DFT results

* CsGaSe₂ (cesium gallium selenide) (space group C2/c, #15): SCAN+rVV10 electron effective mass 0.63 electron masses
* Mn2AlGe (space group I4mm), +2% uniaxial strain along [110], other dimensions held: r²SCAN+rVV10 (remark: doubtful: the average over energy may be far from the value at the Fermi level itself, and can even change the other way) density of states within about 0.2 eV of the Fermi level 0.600 states/eV per atom
* IrPtAl₄ intermetallic (space group C2/m, #12): hybrid DFT (HSE06) bulk modulus 183 GPa
* cubic Mn₂RuSn (space group F4̄3m, #216), (111) plane strained biaxially by -1.5%, remaining dimensions unchanged: DFT (LDA) magnetic moment 1.49 μB per atom
* Zr3As4 (space group I-43d): hybrid DFT (HSE06) computed band gap 0.00 eV
* ordered NaIn₀.₅Ga₀.₅Se₂ (space group I4̄2m, #121): DFT (r2SCAN) hole mass (harmonic mean over directions) 1.181 m_e
* Mg4TeSe3 (space group Pm-3m), -2% biaxial strain in the (111) plane: PET-OMat-S (machine-learned potential) volume 21.8 Å³ per atom
* ordered HgIn₀.₅Al₀.₅Br₂ (space group P1, #1), constrained to the Hg₂InAlCl₄ lattice: HISS computed smallest direct gap 1.123 eV
* Nb₂W₃Mo₄ intermetallic (space group P3̄m1, #164), (0001) biaxial strain, ε = +0.5%: DFT (PBEsol) (remark: without LO-TO splitting) highest zone-center phonon 251 cm⁻¹
* Al₃P₂As (space group Imm2, #44), (100) biaxial strain, ε = +1.5%: PET-MAD-S 1.6+D3(BJ) (machine-learned potential) energy relative to the unstrained cell 4.734 meV/atom, mean in-plane stress, positive in tension 2.390 GPa
* CoIrGe₂Si₂ (space group R3̄m, #166): rev-vdW-DF2 density of states within about 0.2 eV of the Fermi level 0.394 states/eV per atom
* ordered AlAs₀.₄Sb₀.₆ (space group R3m, #160): LAK (remark: doubtful: it includes the strain energy of another functional's geometry) formation energy -0.33 eV per atom